## vanadium carbide, slab cut parallel to the (001) plane, t ≈ 8 Å, outermost V atoms replaced with W
rev-vdW-DF2 results
vacuum work function: 4.64 eV

## PdAu, (11-20) film, about 8 Å thick, with Zn for the outermost Au
DFT-LDA results
vacuum work function: 4.97 eV

## Ga2AlB2P5 [R3m], (11-20) surface, 5.4 Å film
DFT (PBE) results
vacuum work function: 5.02 eV

## CoPtSi2 [Pmc21, no. 26], (010) facet, 11.8-Å-thick slab
DFT-LDA results
vacuum work function: 4.77 eV

## zirconium monochloride [R-3m, no. 166], two-dimensional crystal, 2 layers thick
PBE+D3(BJ) results
vacuum work function: 3.83 eV

## NbWMo [Fmm2, no. 42], (010) facet, 11.3-Å-thick slab
r2SCAN meta-GGA results
vacuum work function: 4.60 eV

## nickel monosilicide, slab cut parallel to the (100) plane, t ≈ 8 Å, outermost Si atoms replaced with Al
DFT (PBE) results
vacuum work function: 4.16 eV

## SrPtZnGa [R3m, no. 160], (11-20) facet, 10.9-Å-thick slab
revPBE results
vacuum work function: 3.43 eV

## Pt2GeSi [Pmn21, no. 31], (100) facet, 5.5-Å-thick slab
DFT (PBE) results
vacuum work function: 4.75 eV

## NiAs-type vanadium phosphide, (10-10) facet, 8.1-Å-thick slab
MS2 results
remark: doubtful
vacuum work function: 4.93 eV

## MnCo2Ni [Pmm2, no. 25], (110) facet, 4.1-Å-thick slab
r²SCAN+rVV10 results
vacuum work function: 4.71 eV

## IrCu [P-6m2, no. 187], (11-20) facet, 6.6-Å-thick slab
DFT (PBEsol) results
vacuum work function: 4.84 eV